La2RhAl4Ge2 (I4/mmm), (100) surface, 6.4 Å film by r2SCAN meta-GGA -> avg. NN distance r_NN 2.681 angstrom, vertical distance between the film's topmost and bottommost nuclei 4.303 angstrom, closest atom–atom distance 2.407 angstrom
Mn2Pt5Zn (100) (Pbam), 10.9 Å thick by r2SCAN meta-GGA -> avg. NN distance r_NN 2.625 angstrom, vertical distance between the film's topmost and bottommost nuclei 10.29 angstrom, closest atom–atom distance 2.538 angstrom
Ga2Ni3Sc (10-10) (P6_3/mmc), 7.0 Å thick by r2SCAN meta-GGA -> avg. NN distance r_NN 2.427 angstrom, vertical distance between the film's topmost and bottommost nuclei 5.818 angstrom, closest atom–atom distance 2.365 angstrom
BaPtZn (11-20) (P6_3/mmc), 4.4 Å thick by r2SCAN meta-GGA -> avg. NN distance r_NN 2.700 angstrom, vertical distance between the film's topmost and bottommost nuclei 3.081 angstrom, closest atom–atom distance 2.461 angstrom
zircon-type lutetium orthovanadate (100), 7.0 Å thick by HSE06 hybrid DFT -> avg. NN distance r_NN 1.772 angstrom, vertical distance between the film's topmost and bottommost nuclei 6.033 angstrom, closest atom–atom distance 1.636 angstrom
Cu4Pt5 (100) (I4/mmm), 16.1 Å thick by r2SCAN meta-GGA -> avg. NN distance r_NN 2.611 angstrom, vertical distance between the film's topmost and bottommost nuclei 14.69 angstrom, closest atom–atom distance 2.539 angstrom
Cu2GeSSe2 (010) (Imm2), 11.5 Å thick by GGA-PBEsol -> avg. NN distance r_NN 2.266 angstrom, vertical distance between the film's topmost and bottommost nuclei 9.766 angstrom, closest atom–atom distance 2.163 angstrom
AuMgPdZn, slab cut parallel to the (110) plane, approximately 13 Å thick, with Pt on the outermost Au sites by GGA-PBEsol -> avg. NN distance r_NN 2.642 angstrom, height difference Δz between the highest and lowest atoms 11.39 angstrom, distance from a substituted site to the nearest host atom in the film 2.566 angstrom
NbO8TaTi2 (010) (Immm), 9.9 Å thick by r2SCAN meta-GGA -> avg. NN distance r_NN 1.920 angstrom, vertical distance between the film's topmost and bottommost nuclei 9.055 angstrom, closest atom–atom distance 1.827 angstrom
FeCu2Al4 (R-3m), (0001) surface, 13.2 Å film by r2SCAN meta-GGA -> avg. NN distance r_NN 2.471 angstrom, vertical distance between the film's topmost and bottommost nuclei 11.51 angstrom, closest atom–atom distance 2.464 angstrom
KRbS4Sb2 (100) (C2), 11.4 Å thick by HSE06 hybrid DFT -> avg. NN distance r_NN 2.601 angstrom, vertical distance between the film's topmost and bottommost nuclei 10.66 angstrom, closest atom–atom distance 2.397 angstrom
vanadium diselenide (R3m), 2D sheet, 3L by r2SCAN+D3(BJ) -> avg. NN distance r_NN 2.489 angstrom, height difference Δz between the highest and lowest atoms 15.87 angstrom, mean interlayer distance 6.352 angstrom